First-principles data

HSE06 run on Pr₂Sn₂O₇ (praseodymium stannate) [Fd3̄m] finished: Raman scattering efficiency of the strongest peak above 50 cm⁻¹ (HSE06) = 95.7 10⁻⁹ per cm and steradian, HSE06 Raman efficiency summed over all non-longitudinal modes above 50 cm⁻¹ = 226.9 10⁻⁹ per cm and steradian, HSE06 area fraction of the strongest peak in the Raman spectrum = 42 %, ω_max(Γ) in HSE06 without LO-TO splitting = 710 1/cm
HSE06 run on Rb₂Pt(CN)₄ (rubidium platinocyanide) [Imma] (remark: relaxed again to an a axis 8% longer than its try's) finished: Raman scattering efficiency of the strongest peak above 50 cm⁻¹ (HSE06) = 165.6 10⁻⁹ per cm and steradian, HSE06 Raman efficiency summed over all non-longitudinal modes above 50 cm⁻¹ = 571.5 10⁻⁹ per cm and steradian, HSE06 area fraction of the strongest peak in the Raman spectrum = 29 %, ω_max(Γ) in HSE06 without LO-TO splitting = 2267 1/cm
HSE06 run on SrCa(CO₃)₂ [Pmc2₁] finished: Raman scattering efficiency of the strongest peak above 50 cm⁻¹ (HSE06) = 21.7 10⁻⁹ per cm and steradian, HSE06 Raman efficiency summed over all non-longitudinal modes above 50 cm⁻¹ = 131.8 10⁻⁹ per cm and steradian, HSE06 area fraction of the strongest peak in the Raman spectrum = 16 %, ω_max(Γ) in HSE06 without LO-TO splitting = 1595 1/cm